Simulation summary

At the transition-state theory on optB88-vdW//r2SCAN+rVV10 level, MoCl5 adsorbed on a full inhibitor layer of tris(dimethylamino)(methyl)silane (bound by SiMe(NMe2)3 + H* → SiC5H15N2* + C2H7N; 1.4 per nm²) on amorphous SiO2 film surface with an areal OH density of 4.1/nm² (1.45 nm² slab cell, gas phase at 10 Pa) (remark: not checked against measurements; one patch of a glass that a learned potential made; the adsorbed precursor is ionized, so this holds only at about one per cell; the slab has a lower form; with estimated vibrations) shows a log10 θeq of the intact molecule at 400 °C, neglecting reactions of -6.2.
At the transition-state theory on rev-vdW-DF2//r2SCAN+rVV10 level, HfCl4 adsorbed on a full inhibitor layer of butylphosphonic acid (bound by BuPO3H2 + OH* → PC4H10O3* + H2O; 5.4 per nm²), less one molecule per cell, on amorphous Al2O3 film surface with an areal OH density of 7.2/nm² (1.11 nm² slab cell, gas phase at 10 Pa) (remark: not checked against measurements; it binds more strongly between the inhibitors; one patch of a glass that a learned potential made; rates may be too high at low temperature; the reference layer relaxed to a lower form; the slab has a lower form; with estimated vibrations) shows a log10 θeq of the intact molecule at 250 °C, neglecting reactions of -6.9.